Simulation summary

With r²SCAN on HSE06 geometries, we obtain for C on O's site next to Sn on Si's site in α-quartz SiO2 (P3221) (charge +1, spin 1/2, about C1 symmetry, nucleus: O with 2 Si at 1.62 Å, 3.04 Å from the atom with the most spin) (remark: this charge is never the stable one) a quadrupolar coupling constant χ of oxygen-17 of -5.91 MHz and an atomic spin population (Voronoi partitioning) of 0.006 electrons. With r²SCAN on HSE06 geometries, we obtain for F_O in HfSiO4 (hafnium(IV) silicate) (I41/amd, no. 141) (charge 0, spin 1/2, about Cs symmetry, nucleus: O with 1 Si at 1.62 Å and 2 Hf at 2.10 to 2.30 Å, 1.62 Å from the atom with the most spin, mean of 2 alike) (remark: this charge is never the stable one; the sign means little, as η is near 1) a quadrupolar coupling constant χ of oxygen-17 of 2.73 MHz. Calculations on the O_i-O_i associate in m-zirconium(IV) oxide (charge +1, spin 1/2, about C1 symmetry, nucleus: O with 1 O at 1.45 Å and 3 Zr at 2.14 to 2.37 Å, part of the defect, 3.83 Å from the atom with the most spin) with r²SCAN on HSE06 geometries yield a quadrupolar coupling constant χ of oxygen-17 of -17.3 MHz and an atomic spin population (Voronoi partitioning) of -0.001 electrons. Calculations on Li_Zn in InGaZnO4 (indium gallium zinc oxide) (P2/m, no. 10) (Ga and Zn ordered in rows, charge +1, spin 1, about C1 symmetry, nucleus: O with 1 Li at 1.95 Å and 3 In at 2.14 to 2.16 Å, 2.83 Å from the atom with the most spin) with r²SCAN on HSE06 geometries yield a quadrupolar coupling constant χ of oxygen-17 of 1.61 MHz and an atomic spin population (Voronoi partitioning) of 0.114 electrons. Calculations on interstitial Mo in monoclinic HfO2 (P21/c) (charge -1, spin 1/2, about C1 symmetry, nucleus: O with 4 Hf at 2.16 to 2.25 Å, 3.04 Å from the atom with the most spin) with r²SCAN on HSE06 geometries yield a quadrupolar coupling constant χ of oxygen-17 of -0.61 MHz and an atomic spin population (Voronoi partitioning) of 0.043 electrons. With r²SCAN on HSE06 geometries, we obtain for O_i in ordered Hf0.5Zr0.5O2 (Pc, no. 7) (polar orthorhombic phase, Hf and Zr in alternate (001) planes, charge -1, spin 1/2, about C1 symmetry, nucleus: O with 2 Hf at 2.02 to 2.10 Å and 1 Zr at 2.24 Å, 3.92 Å from the atom with the most spin) (remark: this charge is never the stable one) a quadrupolar coupling constant χ of oxygen-17 of 1.85 MHz and an atomic spin population (Voronoi partitioning) of 0.021 electrons. With r²SCAN on HSE06 geometries, we obtain for a vacancy of O next to a vacancy of O in hexagonal La2O3 (P-3m1) (charge -3, spin 3/2, on the O site with 4 La at a mean 2.39 Å and the O site with 4 La at a mean 2.39 Å, about C2h symmetry, nucleus: O with 4 La at 2.33 to 2.44 Å, 4.6 Å from the atom with the most spin, mean of 4 alike) (remark: the ground state is unsure; the sign means little, as η is near 1) a quadrupolar coupling constant χ of oxygen-17 of 0.69 MHz. With PBEsol on HSE06 geometries, we obtain for Cu_i in α-aluminum(III) oxide (charge 0, spin 1/2, about C1 symmetry, nucleus: O with 3 Al at 1.80 to 1.89 Å and 1 Cu at 2.03 Å, 2.45 Å from the atom with the most spin) (remark: this charge is never the stable one; the sign means little, as η is near 1) a quadrupolar coupling constant χ of oxygen-17 of -1.76 MHz. With r²SCAN on HSE06 geometries, we obtain for the V_O-V_Ti associate in anatase titanium(IV) oxide (I41/amd, no. 141) (charge -1, spin 1/2, about Cs symmetry, nucleus: O with 2 Ti at 1.98 Å, with the most spin) (remark: this charge is never the stable one) a quadrupolar coupling constant χ of oxygen-17 of -14.1 MHz and an atomic spin population (Voronoi partitioning) of 0.845 electrons. Calculations on Si on In's site next to interstitial O in bixbyite In2O3 (Ia-3) (charge 0, spin 1/2, on the In site with 6 O at a mean 2.19 Å, about C1 symmetry, nucleus: O with 1 Si at 1.62 Å and 1 In at 2.47 Å, part of the defect, 2.09 Å from the atom with the most spin) with HSE06 (remark: this charge is never the stable one; the sign means little, as η is near 1) yield a quadrupolar coupling constant χ of oxygen-17 of 4.48 MHz and a nuclear quadrupole coupling asymmetry η of 0.99. Calculations on the C_Si-O_i associate in β-trisilicon tetranitride (charge -1, spin 1/2, about C1 symmetry, nucleus: O with 1 C at 1.22 Å, part of the defect, 4.3 Å from the atom with the most spin) with r²SCAN on HSE06 geometries (remark: this charge is never the stable one) yield a quadrupolar coupling constant χ of oxygen-17 of 8.95 MHz and an atomic spin population (Voronoi partitioning) of 0.000 electrons. With r²SCAN on HSE06 geometries, we obtain for O on N's site next to a vacancy of Ga in wurtzite GaN (P63mc) (charge -1, spin 1/2, about C1 symmetry, nucleus: O with 3 Ga at 1.89 to 1.90 Å, part of the defect, 3.63 Å from the atom with the most spin) a quadrupolar coupling constant χ of oxygen-17 of 5.84 MHz and an atomic spin population (Voronoi partitioning) of 0.001 electrons.